Q: What does r2SCAN on HSE06 geometries give for interstitial H in zinc-blende GaAs (space group F-43m) (charge 0, spin 1/2, about C3v symmetry, nucleus: As with 1 H at 1.71 Å and 3 Ga at 2.42 Å, with the most spin) (remark: this charge is never the stable one)?
A: The arsenic-75 quadrupolar coupling constant C_Q is 67.0 MHz and the spin density integrated over the atom's Voronoi cell is 0.333 electrons.